Computed values

compound, symmetry, system, functional, remark, result, measured
Rh3Ti, Pmmn, -, r2SCAN meta-GGA, -, lattice parameter a 4.347 Å; cell parameter along the b axis 5.479 Å; cell parameter along the c axis 4.732 Å; density 10.51 g/cm3; mean nearest-neighbor separation 2.672 Å; average distance between Ti and its 12 nearest neighbours 2.713 Å, Rh3Ti (Pm-3m): density = 10.51 g/cm³
Na2ScSbS4, P2/m, -, DFT (PBEsol), -, incompressibility 51 GPa, -
MgCdZn2S4, I-42m, "Cu_Zn, 1/8 substitution", DFT (PBEsol), -, energy of substitution 1.8 eV, -
YCu3P2(001), C2/m, 12.7 Å thick layer, HSEsol, -, electron work function 2.6 eV, -
BaYB12, P4/mmm, "neutral Y interstitial, 28-atom cell", DFT (PBEsol), -, density of electronic states g(E) within roughly 0.4 eV on either side of the Fermi level 0.152 states/eV per atom, -
IrAsTe(001), P21/c, 12.4 Å thick layer, GW (G0W0@r2SCAN), -, calculated electronic band gap 0.7 eV, -
Ga6Te3Se2S, Cm, "neutral Va_Ga (site 2 of 6), 36 atoms/cell", DFT-LDA, -, calculated max. energy gap near EF 0.441 eV; calculated HOMO-LUMO gap 0.000 eV, -
Bi3InSe6, P21/m, "(010) surface, 4.1 Å film", DFT (PBEsol), -, ionization energy 5.6 eV, -
Ti6RuCu5, P4mm, "neutral Va_Ti (site 6 of 6), 48-atom simulation cell, with respect to the elemental phases", vdW-DF2, doubtful: it includes the strain energy of another functional's geometry, E_form 1.4 eV, -
CuPtF6, P-1, "Ga substituting for Cu (site 1 of 2), 1 in 6", HSE06 hybrid DFT, -, net spin magnetization integrated over the cell 4 Bohr magnetons; maximum local spin moment 0.833 Bohr magnetons, -
NiAs-type TiSe, -, "Ge_Ti, 1/18 substitution", r2SCAN meta-GGA, -, energy of substitution 3.5 eV, -
Cd6Te5Se, Cm, -, r2SCAN meta-GGA, -, enthalpy of formation -0.6 eV per atom, -
TiNbNi2, Imma, -, PET-OMat-S (machine-learned potential), -, incompressibility 164 GPa, -
Mn2Co2SiGe, Pmn21, -, DFT (PBEsol), -, calculated electronic band gap 0.0 eV, -
CsKI2O6, Pm, -, SOGGA, -, enthalpy of formation -1.1 eV per atom, -
PtPd5, C2/m, "(100) surface, 4.5 Å film", r2SCAN meta-GGA, -, E_surf 1.6 J/m2, -